[harmonic transition-state theory on r2SCAN+rVV10//rev-vdW-DF2] scission of surface-bound RuCl₂(CO) into surface-bound RuCl₂ and CO on Ru(0001) (remark: the same calculation in rev-vdW-DF2 missed its lab check on barriers): log10 of the forward rate constant in s⁻¹ (200 °C) = 11.4, log10 of the forward rate constant in s⁻¹ (300 °C) = 11.7, log10 of the forward rate constant in s⁻¹ (400 °C) = 11.9, log10 of the backward rate constant in s⁻¹ (300 °C, per site at unit coverages) = 7.6
[harmonic transition-state theory on RPBE//rev-vdW-DF2] the reaction MoO2Br2* + SiH3* → MoO2Br* + SiH3Br* on Mo(110) (remark: a much lower path may exist; only an estimate, as no saddle converged; further bonds break past the saddle): log10 of the forward rate constant in s⁻¹ (200 °C, per site at unit coverages) = -20.7, log10 of the forward rate constant in s⁻¹ (300 °C, per site at unit coverages) = -14.5, log10 of the forward rate constant in s⁻¹ (400 °C, per site at unit coverages) = -10.1, log10 of the backward rate constant in s⁻¹ (300 °C, per site at unit coverages) = -9.0